DFT results

When HfSnO4 (P2/c) is calculated with r²SCAN, the net magnetic moment μ is 0.00 Bohr magnetons per atom.
When double perovskite Sr2CdTeO6 is calculated with r²SCAN, the net magnetic moment μ is 0.00 Bohr magnetons per atom.